| Crystal | Symmetry | Method | Result |
|---|---|---|---|
| AgPdAs₂O₇ | C2 | r²SCAN | elastic tensor component C44 18.9 GPa; elastic tensor component C55 66.2 GPa; elastic tensor component C66 12.9 GPa; elastic tensor component C15 -16.1 GPa; elastic tensor component C25 28.7 GPa; elastic tensor component C35 10.4 GPa |
| Zr₂Co₃Al | P6₃/mmc | r²SCAN | partial DOS of Zr 4d states at EF per eV and Zr atom 0.74; partial DOS of Co 3d states at EF per eV and Co atom 0.74; partial DOS of Al 3p states at EF per eV and Al atom 0.36 |
| Hf₂PtAu₃ | P4mm | r²SCAN | ρλ along the worst axis 182 ×10⁻¹⁶ Ω m² |
| Ca₂Au₃Ga | Cm | r²SCAN | interband contribution to ε2 at 0.5 eV 92; interband contribution to ε2 at 0.75 eV 53; interband contribution to ε2 at 1 eV 34; interband contribution to ε2 at 1.25 eV 22; interband contribution to ε2 at 1.5 eV 16; interband contribution to ε2 at 2 eV 12 |